HfCp2Cl2 adsorbed on bare Ru(0001), coverage 0.99 per nm², intact by r2SCAN+rVV10 (remark: at best metastable, as a reacted form is lower in r2SCAN+rVV10) → adsorbate charge state from Bader charge analysis (net charge, electron gain negative) -0.19 e, change in work function on adsorption (ΔΦ) -1.75 eV